crystal	functional	remark	index of refraction at 633 nm
a-In16.3Zn15.1Ga11.6O57	r2SCAN with HSE06's shift	a learned potential made the glass	2.052
amorphous Si72C28 at 2.301 g/cm³	r2SCAN with HSE06's shift	a learned potential made the glass; this method failed a lab check: refractive index	3.726
a-SiN0.053 (2.344 g/cc)	r2SCAN with HSE06's shift	a learned potential made the glass; this method failed a lab check: refractive index	4.274
amorphous In44Sn36Zn20 oxide	r2SCAN with HSE06's shift	a learned potential made the glass	2.122
a-BN (atomic ratio B:N = 69:31, 2.935 g/cc)	r2SCAN with HSE06's shift	a learned potential made the glass; this method failed a lab check: refractive index	2.971
a-SiN:H (43 at.% Si, 29 at.% N and 28 at.% H, 2.331 g/cc)	r2SCAN with HSE06's shift	a learned potential made the glass; this method failed a lab check: refractive index	2.578
a-Zn34.2Al12.6O53.2	r2SCAN with HSE06's shift	a learned potential made the glass	1.872
a-Sn11.8Ga10.7Zn9.1In7.9O60.6	r2SCAN with HSE06's shift	a learned potential made the glass	2.021
a-Zn16.3Sn12.6Al7.7Ga4.1O59.3	r2SCAN with HSE06's shift	a learned potential made the glass	1.946
amorphous H40C35Si25 at 1.999 g/cm³	r2SCAN with HSE06's shift	a learned potential made the glass; this method failed a lab check: refractive index	2.115
a-Zn13.8In12.2Zr10.2Ga4.5O59.3	r2SCAN with HSE06's shift	a learned potential made the glass	2.071
amorphous Si55N45 at 2.652 g/cm³	r2SCAN with HSE06's shift	a learned potential made the glass; this method failed a lab check: refractive index	2.842
a-Zn33.9Ge6.7Si4O55.4	r2SCAN with HSE06's shift	a learned potential made the glass	1.912
a-SiB5.2C3.8 (2.845 g/cc)	r2SCAN with HSE06's shift	a learned potential made the glass; this method failed a lab check: refractive index	3.274
a-In17.4Sn12.3Si6.5O63.8	r2SCAN with HSE06's shift	a learned potential made the glass	1.971
a-Sn22.4Ga8.1Zn6.3O63.2	r2SCAN with HSE06's shift	a learned potential made the glass	2.051